Calculations on the gas-phase dissociative electron attachment e⁻ + ScH(OiPr)2 → Sc(OiPr)2 + H⁻ with r²SCAN-D4//ωB97X-D3(BJ) (remark: not checked against measurements) yield a thermochemical threshold Eth(0 K) of 2.26 eV. With HSE06, we obtain for Hf0.5Zr0.5O2 (polar orthorhombic, No. 29) doped with La and W on 6.25% and 3.12% of the cation sites respectively (unstressed, disorder represented by a single Zr15Hf14La2WO64 quasirandom cell) (remark: not checked against measurements) a theoretical Eg (counting any defect levels) of 4.22 eV. Calculations on a shorted thin-film capacitor of wurtzite-structured Zn0.67Mg0.33O(0001) with C-terminated TiC(111) as top and bottom electrodes (single-domain film of 8 cation layers, zigzag-chain ordering of the minority cation, NaCl-type TiC coherently strained to the film) with RPBE on r²SCAN+rVV10 geometries (remark: the same calculation in r2SCAN+rVV10 missed its lab check; the electrode is strained by up to 6.1%; an electrode reconstructed; an interface reacted; a band edge may be pinned at the Fermi level; includes any change in the interface's bonding) yield a switching-induced shift of the electron injection barrier (P away from minus toward the electrode) of 1.15 eV. With LAK with a full core hole on r²SCAN geometries, we obtain for an O atom (neighbours Ga at 1.84 Å (which has 4 O), Ga at 1.94 Å (6 O), Ga at 2.02 Å (6 O), Ga at 2.22 Å (5 O)) in amorphous-phase Ga2O3 (pristine, quenched model 8, 1 eV broadening, energies calibrated against the measured ZnO peak) (remark: such values missed their lab check; a learned potential made the glass) an E_onset (O K-edge, σ = 0.25 Mb) of 533.08 eV, an intensity-weighted mean energy of the O K-edge absorption (528–548 eV) of 539.21 eV, an O K-edge XANES peak energy (peak 1 of 2) of 535.4 eV and an O K-edge absorption peak energy (2nd of 2 peaks) of 539.8 eV. Calculations on the aqueous [Te(C2H3O2)(OH)3(H2O)] complex (distorted square pyramidal, singlet, ligand bound by 1 carboxyl O; ligand, in any protonation state: acetate) with B3LYP-D4/C-PCM with no outer waters yield a bond distance between the tellurium centre and the carboxyl O donor atom of 2.366 angstrom, a shortest distance from Te to a coordinated hydroxide oxygen of 1.943 angstrom, a largest Te–O(hydroxido) bond distance of 1.995 angstrom and a tellurium–water bond length of 2.682 angstrom. Calculations on a Zn atom (bonded to 4 O; 3.83 Å from the defect) at interstitial H (charge -1; as H on metal; nearest metals In at 1.8 Å, In at 1.9 Å, Zn at 2.9 Å, Zn at 3.0 Å and Zn at 3.2 Å) in a-In-Zn-O (cation ratio In:Zn = 1:1) with r2SCAN (remark: not checked against measurements; a learned potential made the glass; usually not the lowest form at this charge; without the cell's charged background, about 0.2 eV higher per unit of positive charge; with the core hole its sign may differ) yield an initial-state Zn 1s binding energy relative to the average for zinc in the defect-free film of 0.24 eV and a Zn 1s binding energy shift in the initial-state approximation, relative to the same atom without the defect of -0.16 eV. With transition-state theory on r²SCAN+rVV10, we obtain for the etch step (*N)SiF3 + CH3F(g) → *N(CH3) + SiF4(g) (CH3F breaking the last Si-N back bond; once the site has reacted with 2 HF) on (0001) surface of β-Si3N4 terminated by F (6.0 nm⁻²) and NH (6.0 nm⁻²) (A_cell = 1.50 nm²) (remark: this method missed its lab check on barriers) a log10(r/s⁻¹) for barrier crossing per vacant site from the gas at 1 Torr and 25 °C of -43.9, a log10(r/s⁻¹) for barrier crossing per vacant site from the gas at 1 Torr and 250 °C of -24.5, a log10(r/s⁻¹) for barrier crossing per vacant site from the gas at 1 Torr and 600 °C of -13.9, a log10 of the rate constant in s⁻¹ for reaction from the adsorbed state at 25 °C of -40.6, a log10 of the rate constant in s⁻¹ for reaction from the adsorbed state at 250 °C of -18.5 and a log10 of the rate constant in s⁻¹ for reaction from the adsorbed state at 600 °C of -6.7. With HSE06-D3(BJ) on r²SCAN+rVV10 geometries, we obtain for single Br atom on free-standing graphene, divacancy with 4 rim C → N substitutions (at the transition state for permeation) (remark: the spin state depends on the k-mesh) a total magnetic moment of 1 μ_B. With PBEsol on HSE06 geometries, we obtain for a Si dangling bond (backed by three Si, a centre of the Pb family) (charge 0; spin moment 1 μB; 1.1 Å into the Si from the interface; nearest its centre are Si at 0.0 Å, Si at 2.3 Å and Si at 2.3 Å) in a stack of SiO2/Si(111) stack (remark: atoms' shifts narrowly missed their lab check; one small model of the interface) an initial-state Si 2p XPS shift produced by the defect at a single atomic site 0.0 Å from its center of 0.26 eV, a defect-induced initial-state Si 2p binding-energy shift for one atom 2.3 Å from the defect center (lower-valued of 2 site types at that distance) of 0.01 eV, a defect-induced initial-state Si 2p binding-energy shift averaged over 2 atoms 2.3 Å from the defect center (higher-valued of 2 site types at that distance) of 0.08 eV, an initial-state O 1s XPS shift produced by the defect at a single atomic site 3.5 Å from its center of 0.03 eV, an initial-state O 1s XPS shift produced by the defect at a single atomic site 3.6 Å from its center of -0.02 eV and an initial-state contribution to the defect-induced Si 2p binding-energy shift ΔEB, averaged over 4 atoms at a distance of 3.7 Å from the defect center of 0.01 eV. With r2SCAN, we obtain for MoP (space group P-6m2) (WC-type structure, in tension along [0001], other stresses relaxed) (remark: past the first instability in r2SCAN) an elastic strain energy per atom under a tensile strain of 17.5% of 377.7 meV per atom, an elastic strain energy per atom under a tensile strain of 20% of 456.9 meV per atom, an elastic strain energy per atom under a tensile strain of 22.5% of 537.9 meV per atom, an elastic strain energy per atom under a tensile strain of 25% of 620.8 meV per atom, an elastic strain energy per atom under a tensile strain of 27.5% of 705.5 meV per atom and an elastic strain energy per atom under a tensile strain of 30% of 792.2 meV per atom. With rev-vdW-DF2, we obtain for the Sb_4 cluster on α-cristobalite SiO2(101) (2.4 OSiMe3/nm², 2.4 OH/nm²) (most stable configuration found, no reaction with the surface) (remark: the same calculation in r2SCAN+rVV10 missed its lab check; may include a change of the surface itself) a per-atom atomisation energy of the adsorbed cluster into gas-phase atoms, leaving the clean slab of 2.52 eV. With ωB97X-D3(BJ), we obtain for the gas-phase conversion of SnCl4 to Sn(PH2)Cl3 via protonolysis by PH3 with release of HCl an entropy of reaction at 298 K and 1 bar of 18.0 J/(mol K) and a zero-point energy correction to the reaction enthalpy of -2.2 kJ/mol. With ωB97X-D3(BJ), we obtain for the post-reaction complex in the gas-phase reaction of WF6 with Si(OH)(OSiH3)3 to give W(OH)F5 and SiF(OSiH3)3 (singlet; second reactant: a molecular model of a lone silanol; surface modeled: silica) a d(W–F) for the bond broken by the reaction of 5.95 angstrom, a W-F Mayer bond order (bond broken by the reaction) of 0.00, a d(Si–O) for the bond broken by the reaction of 3.53 angstrom, a Si-O Mayer bond order (bond broken by the reaction) of 0.00, a tungsten–oxygen distance for the bond that the reaction forms of 1.81 angstrom and a Mayer bond index of the W-O bond that the reaction creates of 1.39. With HSE06, we obtain for the (Ca_Hf–N_O) defect complex in monoclinic HfO2 (charge +2, spin 1/2, on the O site with 3 Hf at a mean 2.08 Å, about C1 symmetry, nucleus: O with 1 N at 1.35 Å, 2 Hf at 2.17 to 2.55 Å and 1 Ca at 2.26 Å, 1.35 Å from the atom with the most spin) a ¹⁷O Fermi contact term of -16.0 MHz, a ¹⁷O dipolar hyperfine coupling T (A∥ = a_iso + 2T) of -29.0 MHz, a quadrupolar coupling constant χ of oxygen-17 of -12.2 MHz, a quadrupole asymmetry parameter of 0.44, a local spin population from Voronoi analysis of 0.155 electrons and a spin-up minus spin-down s occupation in the atom's PAW sphere of 0.003 electrons. Calculations on interstitial O (1.3 Å outside the electrode's outer plane; nearest its centre are O at 0.0 Å, Al at 1.8 Å and W at 2.0 Å) in a stack of a-Al2O3 between two W(110) contacts (6.2 extra O/nm²) with PBEsol on r²SCAN geometries (remark: atoms' shifts narrowly missed their lab check; one small model of the interface; the stack has a lower, rebuilt form) yield an initial-state Al 2p XPS shift produced by the defect at a single atomic site 1.8 Å from its center of -0.13 eV, a defect-induced initial-state W 4f binding-energy shift for one atom 2.0 Å from the defect center (lower-valued of 2 site types at that distance) of 0.24 eV, a defect-induced ΔEB(W 4f) (initial state, one atom 2.0 Å from the defect center, higher of 2 distinct values there) of 0.55 eV, an initial-state O 1s XPS shift produced by the defect at a single atomic site 2.3 Å from its center of -0.15 eV, an initial-state W 4f XPS shift produced by the defect at a single atomic site 2.4 Å from its center of 0.28 eV and a defect-induced initial-state O 1s binding-energy shift for one atom 2.7 Å from the defect center (lower-valued of 2 site types at that distance) of -0.09 eV. With r²SCAN + one-dimensional multiphonon theory with HSE06 coupling, we obtain for the point defect As_Zr in baddeleyite (ZrO2) (M_tot = 1 μ_B at q = -2, M_tot = 0 μ_B at q = -3) (remark: one charge is never the lowest (negative U); the same atoms are lower as another defect; such values missed their lab check badly, and real capture can be far faster) a direct multiphonon electron capture cross-section at 300 K, charge state -2 of 6.8e-21 cm². With LDA, we obtain for a bilayer of GaSe-type GaInTe2 (Te-In-Ga-Te from the bottom) on GaSe-type GaInTe2 (Te-Ga-In-Te from the bottom) in AbbA CbbC stacking (sites lettered from the bottom, anions in capitals) (remark: not checked against measurements) a stacking energy relative to AbbA BaaB of 0.98 meV per unit cell, an interlayer gap Δz between the interfacial atomic planes of 3.099 angstrom, an interlayer shear frequency ωS in the rigid-layer model of 14.3 cm-1 and a LB mode frequency (rigid-layer approximation) of 21.2 cm-1. With r²SCAN-D4/SMD//B3LYP-D4, we obtain for the aqueous reaction H2O2 + GeF(OH)(SiH3)2 → H2O + GeF(OH)(SiH3)(OSiH3) (undissociated molecules at 1 mol/L in pure water, no explicit solvent) (remark: checked against only a few measurements) a ΔG of reaction (25 °C) of -446.9 kJ/mol. Calculations on vacancy-mediated migration of rhodium in TiSi2 (space group Cmcm, #63) (on the Si site, paired with a V_Si, axes a < c < b) with PBEsol on r²SCAN geometries (remark: not checked against measurements) yield a solute–vacancy binding enthalpy at 0 K (positive when the pair is bound) of -0.18 eV. Calculations on the ligand transfer F* + GaCl3 → Cl* + GaFCl2, which hands Cl to a top Al atom (originally bonded to 3 O and 3 F) on fluorinated α-Al2O3(0001), with 15.3 F per nm² (1.37 nm² cell) with transition-state theory on r²SCAN+rVV10 (remark: this method missed its lab check on barriers; a surface atom is also pulled from its site; the products lie above the transition state) yield a log10(rate/s⁻¹) per free site, from the gas at 1 Torr and 150 °C of -19.7, a log10(rate/s⁻¹) per free site, from the gas at 1 Torr and 250 °C of -15.6, a log10(rate/s⁻¹) per free site, from the gas at 1 Torr and 350 °C of -12.8, a log10 of the rate constant (s⁻¹) from the adsorbed state at 150 °C of -12.5, a log10 of the rate constant (s⁻¹) from the adsorbed state at 250 °C of -7.7 and a log10 of the rate constant (s⁻¹) from the adsorbed state at 350 °C of -4.5. Calculations on the (N_Ge–Sn_Ge) defect complex in Ge-I (at the measured lattice, charge 0, C3v symmetry, local vibrational mode: the highest of 2) with r2SCAN yield a change in harmonic vibrational frequency on ¹⁵N labelling of the ¹⁴N atom of the defect of -12.6 cm-1. With PBEsol, we obtain for Ti diffusion along the coincidence-site-lattice interface between Ru(0001) and N-terminated TiN(111) (near-coincidence 16:13 cell, rotated through 13.9°, TiN layer under 0.3% and 0.3% in-plane strain) (remark: the same calculation in r2SCAN missed its lab check; an idealized interface) an Em(Ti_Ru–V_Ru) along [2-1-10] of 2.86 eV and an Em(Ti_Ru–V_Ru) along [01-10] of 2.86 eV. With PBEsol on r²SCAN geometries, we obtain for Cr on Ni's site in Ni2Si (space group Pnma) (the lowest of the inequivalent sites) a local magnetic moment on Cr of 1.72 μ_B. Calculations on a free-standing (110) film of 4 cation layers cut from rutile (P42/mnm) SnO2 (2×1 cell, with 2 NH3 taken up on each face per 43 Å² cell) with one-shot HSE06 on r²SCAN+rVV10 orbitals and geometries (remark: not checked against measurements) yield a surface energy σ (mean of both faces, relative to the crystal and free NH3 at 0 K) of 0.09 J m⁻², a ΔE vs. bulk rutile (P42/mnm) + free NH3 at 0 K of 28.7 meV per cation and a mean NH3 uptake energy per molecule, relative to the adsorbate-free film (negative if downhill) of -1.515 eV.